Computed values

With r2SCAN meta-GGA, we obtain for MgRh$_{2}$Zn (Fm-3m) a net magnetization of 0.00 μB/atom.
With r2SCAN meta-GGA, we obtain for NaSbIF$_{3}$ (P-1) a net magnetization of 0.00 μB/atom.
With r2SCAN+rVV10, we obtain for Ge2ClF3 (C2221) a net magnetization of 0.00 μB/atom.
Calculations on BaTa$_{2}$O$_{6}$ (Pbam) with r2SCAN meta-GGA yield a net magnetization of 0.00 μB/atom.
With r2SCAN meta-GGA, we obtain for MgZnGa (P-6m2) a net magnetization of 0.00 μB/atom.
Calculations on Pt$_{3}$C$_{2}$O$_{2}$ (P-31m) with r2SCAN+rVV10 yield a net magnetization of 0.00 μB/atom.
Calculations on wurtz-stannite Ag$_{2}$CdGeS$_{4}$ with r2SCAN meta-GGA yield a net magnetization of 0.00 μB/atom.
With r2SCAN+rVV10, we obtain for LiSrP (P6$_{3}$/mmc) a net magnetization of 0.00 μB/atom.
With r2SCAN+rVV10, we obtain for Zr5Al3 (P63/mcm) a net magnetization of 0.00 μB/atom.
Calculations on Sr2Rh2Ir3B4 (Fmmm) with r2SCAN meta-GGA yield a net magnetization of 0.00 μB/atom.
Calculations on LuRuC (P4$_{2}$/mmc) with r2SCAN+rVV10 (remark: the magnetic order is undecided) yield a net magnetization of 0.05 μB/atom.
With rev-vdW-DF2, we obtain for HgPSe$_{2}$S (P-1) a net magnetization of 0.00 μB/atom.